SnGeSb2Te5 (P1, triclinic), P1 order with 56% unlike pairs
functional: DFT (r2SCAN)
remark: doubtful: it includes the strain energy of another functional's geometry
energy relative to the Cm order: -2.111 meV/atom

GaAl2P3 (Cmc21, orthorhombic), Cmc21 order with 33% unlike pairs
functional: MACE-MPA-0 (machine-learned potential)
energy relative to the Cm order: 0.662 meV/atom

Ge2BiSbTe5 (P1, triclinic), P1 order with 44% unlike pairs
functional: PBE0
remark: doubtful: it includes the strain energy of another functional's geometry
energy relative to the Cm order: -10.22 meV/atom

In2GaAlN4 (P1, triclinic), P1 order with 67% unlike pairs
functional: DFT (LDA)
remark: doubtful: it includes the strain energy of another functional's geometry
energy relative to the Cm order: 0.107 meV/atom

GaAl2Sb3 (Cc)
functional: PET-OMAD-S (machine-learned potential)
energy relative to the Cm order: 0.341 meV/atom

AlGa3As2Sb2 (P1), P1 order with 42% unlike pairs
functional: DFT-PBE
energy relative to the Cm order: -16.01 meV/atom

GeSiN2O (P1), P1 order with 71% unlike pairs
functional: r2SCAN+D3(BJ)
remark: doubtful: it includes the strain energy of another functional's geometry
energy relative to the Cm order: -1.585 meV/atom

Ge2Sb2Te5 (P-1, triclinic), P-1 order with 61% unlike pairs
functional: PET-MAD-S 1.6 (machine-learned potential)
energy relative to the Cm order: 10.19 meV/atom

ZnCd3S3Se (P1, triclinic), P1 order with 46% unlike pairs
functional: Stillinger-Weber (force field)
energy relative to the Cm order: 0.180 meV/atom

Al2PAs (Pm, monoclinic)
functional: PBE+D3(BJ)
remark: doubtful: it includes the strain energy of another functional's geometry
energy relative to the Cm order: 2.479 meV/atom

CdTaVO6 (P-1, triclinic), P-1 order with 33% unlike pairs
functional: DFT-PBEsol
energy relative to the Cm order: -13.45 meV/atom

GaAlAs2 (P1, triclinic), P1 order
functional: GFN1-xTB (tight binding)
energy relative to the Cm order: 0.443 meV/atom

Nb4As3P (P1, triclinic), P1 order with 44% unlike pairs
functional: DFT (r2SCAN)
energy relative to the Cm order: 2.368 meV/atom

Sc2AlGaN4 (P-1), P-1 order with 60% unlike pairs
functional: DFT-PBE
energy relative to the Cm order: -0.604 meV/atom

SnGe3Se4 (R3m, rhombohedral)
functional: DFT-PBEsol
energy relative to the Cm order: 11.81 meV/atom

Pt2SeTe3 (P-1, triclinic)
functional: DFT-PBEsol
energy relative to the Cm order: 1.151 meV/atom